Simulation summary

Within DFT-HSE06, the N(O)-W(Hf) associate in ordered Hf0.5Zr0.5O2 (Pc, no. 7) (polar orthorhombic phase, Hf and Zr in alternate (001) planes, charge 0, spin 1/2, on the O site with 2 Hf and 1 Zr at a mean 2.11 Å, about C1 symmetry, nucleus: Zr with 7 O at 2.04 to 2.28 Å, 3.4 Å from the atom with the most spin) (remark: not checked against measurements) is found to have a CQ(⁹¹Zr) of -21.8 MHz and a η of 0.80.
Te(O) in monoclinic ZrO2 (charge -1, spin 1/2, on the O site with 3 Zr at a mean 2.09 Å, about C1 symmetry, nucleus: Zr with 7 O at 2.06 to 2.26 Å, 3.22 Å from the atom with the most spin) was studied in PBEsol on HSE06 geometries (remark: not checked against measurements), where its CQ(⁹¹Zr) equals -32.1 MHz.
Within r²SCAN on HSE06 geometries, the V(O)-H(i) associate in ZrSiO4 (I4_1/amd, no. 141) (charge 0, spin 1/2, about Cs symmetry, nucleus: Zr with 7 O at 2.14 to 2.29 Å, with the most spin) (remark: not checked against measurements; this charge is never the stable one) is found to have a CQ(⁹¹Zr) of 13.5 MHz.
Within DD-PBE0 on HSE06 geometries, the Zn(Al)-Zr(Al) associate in AlN (charge +1, spin 1/2, about Cs symmetry, nucleus: Zr with 5 N at 2.03 to 2.93 Å, part of the defect, 4.98 Å from the atom with the most spin) is found to have a CQ(⁹¹Zr) of -15.1 MHz and a Voronoi atomic spin population ρ of 0.004 electrons.